Relaxed structures from a DFT study of N on O's site next to a vacancy of Y in Y2O3 (Ia-3)

They can include metastable forms, forms that only their symmetry keeps from distorting, and reference structures, such as a clean host or a free molecule. Many lattices were held, and may come from another functional. Learned potentials proposed many of the starting structures, and made any amorphous part.

A supercell with the defect (1 N, 47 O and 31 Y atoms, charge +4), relaxed in r2SCAN:
79
Lattice="0 10.6089 0 0 0 -10.6089 -10.6089 0 0" pbc="T T T"
Y -2.647 7.665 -10.606
Y -7.765 8.124 -10.588
Y -7.866 3.076 -10.516
O -6.777 1.381 -9.579
O -3.805 3.933 -9.584
O -9.428 10.296 -9.597
O -9.153 6.807 -9.53
O -1.563 9.149 -9.399
O -3.791 1.076 -9.185
O -9.605 3.785 -9.218
O -4.284 6.82 -9.244
O -6.47 9.11 -9.187
O -6.689 4.287 -9.115
O -1.382 6.284 -9.13
Y -5.236 2.678 -8.316
Y -0.165 7.856 -8.277
Y -3.005 5.303 -7.959
Y -7.509 0.101 -7.857
Y -8.305 5.36 -7.929
Y -2.388 10.466 -7.922
Y -5.32 7.915 -7.595
Y -10.503 2.753 -7.501
O -9.203 1.02 -6.79
O -1.349 4.273 -6.8
O -6.704 6.349 -6.786
O -3.951 9.529 -6.804
O -6.305 1.499 -6.7
O -4.251 3.808 -6.697
O -9.58 6.801 -6.664
O -1.033 9.092 -6.62
O -1.446 1.385 -6.545
O -3.816 6.675 -6.35
O -9.105 3.931 -6.33
O -6.815 9.253 -6.31
Y -0.033 0 -5.308
Y -7.915 2.332 -5.294
Y -2.657 2.982 -5.345
Y -5.298 5.302 -5.305
Y -0.01 5.322 -5.288
Y -7.952 7.596 -5.282
Y -2.681 8.277 -5.288
Y -5.244 10.598 -5.296
O -3.765 1.364 -4.276
O -6.792 3.912 -4.264
O -1.488 6.699 -4.246
O -9.12 9.209 -4.159
O -1.063 3.806 -3.955
O -6.643 1.043 -3.855
O -9.505 1.485 -3.857
O -6.371 6.763 -3.915
O -4.264 9.104 -3.929
O -3.91 4.256 -3.833
O -9.259 6.339 -3.765
O -1.373 9.57 -3.814
Y -0.096 7.907 -3.059
Y -5.277 2.675 -3.032
Y -8.174 10.602 -2.852
Y -7.628 5.239 -2.669
Y -2.342 5.322 -2.667
Y -2.964 10.604 -2.633
Y -0.128 2.677 -2.372
Y -5.285 7.935 -2.351
O -1.477 1.21 -1.54
O -9.215 4.079 -1.458
O -3.916 6.37 -1.52
O -6.798 9.524 -1.466
O -4.357 1.473 -1.4
O -6.329 3.792 -1.371
O -0.972 6.86 -1.364
O -1.526 3.993 -1.055
O -6.785 6.627 -1.052
O -3.865 9.234 -1.045
O -9.645 9.505 -0.994
O -9.259 1.011 -0.716
Y -2.792 2.342 -0.192
N -9.473 10.486 -0.212
Y -5.237 5.3 -0.026
Y -0.017 5.29 -0.03
Y -5.296 10.591 -0.006

A supercell with the defect (1 N, 47 O and 31 Y atoms, charge +4), relaxed in HSE06:
79
Lattice="0 10.6089 0 0 0 -10.6089 -10.6089 0 0" pbc="T T T"
Y -2.653 7.658 -10.607
Y -7.75 8.12 -10.586
Y -7.859 3.088 -10.509
O -6.764 1.388 -9.57
O -3.812 3.931 -9.584
O -9.464 10.393 -9.596
O -9.157 6.824 -9.526
O -1.589 9.116 -9.37
O -3.777 1.076 -9.197
O -9.596 3.793 -9.212
O -4.284 6.814 -9.242
O -6.477 9.116 -9.185
O -6.685 4.289 -9.113
O -1.387 6.272 -9.134
Y -5.231 2.677 -8.318
Y -0.185 7.833 -8.266
Y -3.01 5.297 -7.959
Y -8.305 5.363 -7.927
Y -2.391 10.457 -7.918
Y -7.498 0.111 -7.847
Y -5.319 7.914 -7.592
Y -10.494 2.757 -7.493
O -9.195 1.025 -6.779
O -1.349 4.268 -6.796
O -6.704 6.352 -6.782
O -3.952 9.528 -6.799
O -6.308 1.502 -6.695
O -4.247 3.807 -6.697
O -9.579 6.79 -6.661
O -1.435 1.381 -6.557
O -1.038 9.088 -6.616
O -3.823 6.674 -6.354
O -9.103 3.932 -6.329
O -6.812 9.253 -6.312
Y -7.916 2.331 -5.289
Y -2.657 2.982 -5.346
Y -5.299 5.299 -5.306
Y -0.008 5.315 -5.288
Y -7.951 7.59 -5.283
Y -2.687 8.275 -5.288
Y -5.245 10.596 -5.295
Y -0.034 10.603 -5.31
O -3.77 1.362 -4.28
O -6.788 3.911 -4.259
O -1.491 6.69 -4.251
O -9.127 9.202 -4.158
O -1.065 3.808 -3.956
O -6.646 1.042 -3.86
O -9.505 1.477 -3.852
O -6.371 6.759 -3.917
O -4.265 9.101 -3.933
O -3.911 4.25 -3.837
O -9.259 6.335 -3.769
O -1.377 9.561 -3.817
Y -0.107 7.892 -3.076
Y -5.281 2.674 -3.036
Y -8.171 10.593 -2.866
Y -7.624 5.239 -2.668
Y -2.346 5.319 -2.669
Y -2.97 10.604 -2.641
Y -0.132 2.685 -2.376
Y -5.281 7.932 -2.352
O -1.503 1.235 -1.569
O -9.215 4.082 -1.452
O -3.919 6.365 -1.522
O -6.795 9.518 -1.47
O -4.366 1.47 -1.405
O -6.33 3.797 -1.371
O -0.979 6.859 -1.37
O -1.525 3.995 -1.057
O -6.78 6.628 -1.052
O -3.867 9.232 -1.049
O -9.603 9.532 -0.95
O -9.242 1.027 -0.743
Y -2.807 2.346 -0.208
N -9.464 10.531 -0.205
Y -5.237 5.3 -0.025
Y -0.021 5.289 -0.032
Y -5.296 10.593 -0.011

A supercell with the defect (1 N, 47 O and 31 Y atoms, charge +4), relaxed in PBEsol:
79
Lattice="0 10.6089 0 0 0 -10.6089 -10.6089 0 0" pbc="T T T"
Y -2.655 7.656 -10.604
Y -7.75 8.121 -10.581
Y -7.86 3.088 -10.51
O -6.763 1.39 -9.569
O -3.815 3.932 -9.585
O -9.419 10.335 -9.586
O -9.16 6.814 -9.522
O -1.585 9.126 -9.374
O -3.786 1.08 -9.196
O -9.593 3.803 -9.207
O -4.282 6.809 -9.239
O -6.467 9.118 -9.185
O -6.685 4.29 -9.118
O -1.39 6.277 -9.135
Y -5.234 2.678 -8.322
Y -0.182 7.838 -8.272
Y -3.015 5.299 -7.958
Y -8.311 5.363 -7.928
Y -2.393 10.462 -7.911
Y -7.502 0.11 -7.849
Y -5.32 7.913 -7.589
Y -10.497 2.761 -7.491
O -9.195 1.03 -6.775
O -1.353 4.271 -6.791
O -6.707 6.352 -6.778
O -3.949 9.523 -6.794
O -6.308 1.497 -6.697
O -4.249 3.812 -6.698
O -9.581 6.788 -6.661
O -1.04 9.094 -6.615
O -1.439 1.383 -6.544
O -3.826 6.674 -6.353
O -9.11 3.932 -6.325
O -6.807 9.25 -6.313
Y -7.918 2.326 -5.289
Y -2.66 2.986 -5.344
Y -5.301 5.301 -5.305
Y -0.01 5.32 -5.288
Y -7.953 7.589 -5.283
Y -2.685 8.279 -5.287
Y -5.248 10.595 -5.295
Y -0.036 10.607 -5.308
O -3.781 1.367 -4.278
O -6.787 3.911 -4.259
O -1.487 6.694 -4.248
O -9.13 9.205 -4.163
O -1.072 3.816 -3.952
O -6.647 1.043 -3.862
O -9.501 1.476 -3.853
O -6.375 6.758 -3.915
O -4.265 9.107 -3.932
O -3.912 4.252 -3.839
O -9.258 6.338 -3.776
O -1.381 9.561 -3.821
Y -0.106 7.894 -3.073
Y -5.283 2.676 -3.039
Y -8.175 10.591 -2.862
Y -7.622 5.242 -2.668
Y -2.344 5.323 -2.665
Y -2.974 10.607 -2.644
Y -0.13 2.691 -2.378
Y -5.282 7.935 -2.347
O -1.498 1.235 -1.571
O -9.216 4.088 -1.45
O -3.918 6.371 -1.515
O -6.785 9.515 -1.465
O -4.364 1.469 -1.407
O -6.331 3.803 -1.373
O -0.985 6.853 -1.37
O -1.522 3.998 -1.058
O -6.775 6.63 -1.054
O -3.863 9.234 -1.052
O -9.587 9.5 -0.981
O -9.23 1.022 -0.737
Y -2.807 2.344 -0.208
N -9.44 10.502 -0.209
Y -5.237 5.3 -0.026
Y -0.018 5.291 -0.033
Y -5.294 10.59 -0.008

A supercell with the defect (1 N, 47 O and 31 Y atoms, charge +4), relaxed in RPBE:
79
Lattice="0 10.6089 0 0 0 -10.6089 -10.6089 0 0" pbc="T T T"
Y -7.761 8.115 -10.598
Y -7.866 3.075 -10.521
O -6.786 1.375 -9.584
O -3.794 3.932 -9.587
O -9.149 6.807 -9.537
O -9.547 10.392 -9.541
O -1.567 9.165 -9.416
O -4.288 6.826 -9.253
O -3.793 1.072 -9.177
O -9.618 3.77 -9.235
O -6.485 9.104 -9.189
O -6.689 4.289 -9.117
O -1.377 6.291 -9.124
Y -5.237 2.677 -8.32
Y -0.16 7.87 -8.291
Y -3.002 5.303 -7.963
Y -7.514 0.1 -7.851
Y -8.308 5.36 -7.935
Y -2.386 10.468 -7.928
Y -5.321 7.912 -7.601
Y -10.502 2.742 -7.518
O -9.207 1.008 -6.789
O -1.347 4.272 -6.817
O -6.703 6.341 -6.796
O -3.952 9.531 -6.816
O -6.308 1.502 -6.699
O -4.256 3.799 -6.697
O -9.584 6.809 -6.669
O -1.451 1.383 -6.555
O -1.022 9.088 -6.622
O -3.811 6.672 -6.351
O -9.103 3.925 -6.339
O -6.82 9.253 -6.306
Y -2.655 2.976 -5.353
Y -0.034 0.001 -5.307
Y -7.92 2.328 -5.292
Y -5.297 5.301 -5.309
Y -0.009 5.319 -5.3
Y -7.954 7.596 -5.286
Y -2.678 8.277 -5.294
Y -5.242 10.594 -5.296
O -3.752 1.356 -4.281
O -6.793 3.911 -4.273
O -1.49 6.694 -4.253
O -9.115 9.209 -4.154
O -1.058 3.795 -3.963
O -9.508 1.488 -3.856
O -6.367 6.769 -3.924
O -4.262 9.096 -3.936
O -6.64 1.035 -3.843
O -3.91 4.257 -3.832
O -9.262 6.329 -3.765
O -1.368 9.572 -3.806
Y -0.095 7.901 -3.062
Y -5.272 2.673 -3.032
Y -8.178 10.601 -2.843
Y -7.63 5.234 -2.676
Y -2.341 5.318 -2.67
Y -2.953 10.603 -2.629
Y -0.129 2.675 -2.372
Y -5.282 7.934 -2.358
O -1.458 1.19 -1.523
O -9.217 4.084 -1.471
O -3.915 6.366 -1.532
O -6.788 9.519 -1.477
O -4.351 1.482 -1.392
O -6.325 3.781 -1.375
O -0.965 6.87 -1.361
O -6.789 6.616 -1.056
O -1.531 3.992 -1.048
O -3.855 9.239 -1.044
O -9.66 9.493 -0.931
O -9.262 1.027 -0.728
Y -2.776 2.327 -0.18
N -9.516 10.517 -0.175
Y -5.229 5.293 -0.033
Y -0.016 5.29 -0.035
Y -2.644 7.67 -0.001
Y -5.297 10.589 -0.007
